First-principles data

* one Co atom on free-standing monolayer 1H-WS2 with two neighbouring S vacancies in the upper face: HSE06+rVV10 on r2SCAN+rVV10 geometries (remark: not checked against measurements) permeation barrier through the sheet from the upper side, relative to the adsorption site where the atom lands 3.72 eV, bottom-to-top penetration barrier (E<sub>b</sub>) from the as-landed adsorbed state 2.43 eV
* free-standing monolayer 1T-PtSe<sub>2</sub> with one Pt vacancy and one adsorbed Au atom: RPBE on r2SCAN+rVV10 geometries (remark: not checked against measurements; a trap on the path costs more to leave; leaving the opening costs more; this method shows no barrier at that structure) permeation barrier through the sheet from the upper side, relative to the adsorption site where the atom lands -0.01 eV
* Co single atom on pristine 1T-phase PtS<sub>2</sub> monolayer, free-standing: HSE06+rVV10 on r2SCAN+rVV10 geometries (remark: not checked against measurements; a trap on the path costs more to leave) cross-layer diffusion barrier starting at the landing site 1.79 eV
* isolated W atom on substrate-free 1H-WS<sub>2</sub> single layer with two side-by-side through-thickness S divacancies: rev-vdW-DF2 on r2SCAN+rVV10 geometries (remark: not checked against measurements; leaving the opening costs more) cross-layer diffusion barrier starting at the landing site 2.21 eV
* 1T-ZrS<sub>2</sub> monolayer, free-standing, with adjacent upper-face and lower-face S vacancies at minimum separation and one Al atom: HSE06+rVV10 on r2SCAN+rVV10 geometries (remark: not checked against measurements; the empty opening is metastable) cross-layer diffusion barrier starting at the landing site 0.56 eV
* one Ca atom on free-standing monolayer 1H-MoS2 with O in place of one S of the upper face: RPBE on r2SCAN+rVV10 geometries (remark: not checked against measurements; assumes that the spin changes freely) permeation barrier through the sheet from the upper side, relative to the adsorption site where the atom lands 6.35 eV, bottom-to-top penetration barrier (E<sub>b</sub>) from the as-landed adsorbed state 5.64 eV
* individual Pb atom on a substrate-free, vacancy-free h-BN single layer: r2SCAN+rVV10 (remark: not checked against measurements; assumes that the spin changes freely) cross-layer diffusion barrier starting at the landing site 10.75 eV
* one Bi adatom on free-standing monolayer h-BN with a four-atom hole (one N and its three neighbours) whose 6 rim atoms are replaced by O: r2SCAN+rVV10 (remark: not checked against measurements; assumes that the spin changes freely) cross-layer diffusion barrier starting at the landing site 2.58 eV
* isolated W atom on defective free-standing ML 1H-MoSe<sub>2</sub> (one V_Se, upper Se sublayer): rev-vdW-DF2 on r2SCAN+rVV10 geometries (remark: not checked against measurements; assumes that the spin changes freely) permeation barrier through the sheet from the upper side, relative to the adsorption site where the atom lands 4.15 eV, bottom-to-top penetration barrier (E<sub>b</sub>) from the as-landed adsorbed state 2.85 eV
* one Pd atom on free-standing monolayer h-BN with a 21.8° tilt boundary of pentagons and heptagons, with B-B bonds: r2SCAN+rVV10 (remark: not checked against measurements) permeation barrier through the sheet from the upper side, relative to the adsorption site where the atom lands 3.75 eV, bottom-to-top penetration barrier (E<sub>b</sub>) from the as-landed adsorbed state 3.47 eV
* V single atom on pristine 1T-phase PtS<sub>2</sub> monolayer, free-standing: rev-vdW-DF2 on r2SCAN+rVV10 geometries (remark: not checked against measurements) cross-layer diffusion barrier starting at the landing site 1.70 eV
* one Ir atom on free-standing pristine monolayer MoS<sub>2</sub> in the 1H phase, under 6% biaxial tension: r2SCAN+rVV10 (remark: not checked against measurements; a trap on the path costs more to leave) cross-layer diffusion barrier starting at the landing site 1.02 eV
* one Fe atom on free-standing 1H-MoS<sub>2</sub> single layer with one column of S (upper and lower) substituted by O: rev-vdW-DF2 on r2SCAN+rVV10 geometries (remark: not checked against measurements) cross-layer diffusion barrier starting at the landing site 2.95 eV
* lone bismuth adatom on suspended monolayer 1H-WSe<sub>2</sub> with one W and three of its coordinating Se atoms missing, cut from the upper surface: HSE06+rVV10 on r2SCAN+rVV10 geometries (remark: not checked against measurements; leaving the opening costs more) permeation barrier through the sheet from the upper side, relative to the adsorption site where the atom lands 1.48 eV, bottom-to-top penetration barrier (E<sub>b</sub>) from the as-landed adsorbed state 1.36 eV
* one Ga atom on free-standing graphene with a divacancy whose 4 rim atoms are replaced by N and O in turn: r2SCAN+rVV10 (remark: not checked against measurements) cross-layer diffusion barrier starting at the landing site 1.77 eV
* Bi adatom on a free-standing 1H-MoTe<sub>2</sub> monolayer with a V_Te2 column vacancy (top and bottom Te of the same column missing): HSE06+rVV10 on r2SCAN+rVV10 geometries (remark: not checked against measurements; leaving the opening costs more) cross-layer diffusion barrier starting at the landing site 0.20 eV